Calculated properties

When SrF2 (Fm-3m) is measured, the highest zone-centre phonon is 383 cm⁻¹ (fluorite, 300 K). At the PET-OMAD-S (machine-learned potential) level, cubic SrF2 (space group Fm-3m) (remark: without LO-TO splitting) shows a highest phonon wavenumber at q = 0 (without LO–TO splitting) of 280 cm-1.
At the PET-OMAD-S (machine-learned potential) level, BaMg2Si2 (space group I4/mmm, No. 139) (remark: without LO-TO splitting) shows a highest phonon wavenumber at q = 0 (without LO–TO splitting) of 367 cm-1.
At the DFT (PBEsol) level, C2HfNb (space group P4/mmm, No. 123) (remark: without LO-TO splitting) shows a highest phonon wavenumber at q = 0 (without LO–TO splitting) of 634 cm-1.
According to DFT (PBEsol), O2Rh (space group P4_2/mnm, No. 136) (remark: without LO-TO splitting) has a highest phonon wavenumber at q = 0 (without LO–TO splitting) of 742 cm-1.